Simulation summary

When delafossite CuGaO2 is calculated with DFT-r2SCAN, the lattice parameter a is 2.974 angstrom and the unit-cell parameter c is 17.19 angstrom. When it is measured, a = 2.98 Å (delafossite). We ran HSE03 on ZrS(100) in P4/nmm (16.1 Å thick layer) and found that its density of states within about 0.2 eV of the Fermi energy is 0.434 states/eV per atom. When the (100) surface of YGeS in I4/mmm (3.7 Å film) is calculated with DFT-r2SCAN, the density of states within about 0.2 eV of the Fermi energy is 0.634 states/eV per atom. We ran DFT-r2SCAN on TlAsTe2(11-20) in R3m (10.4 Å thick layer) and found that its ionisation energy is 4.82 eV.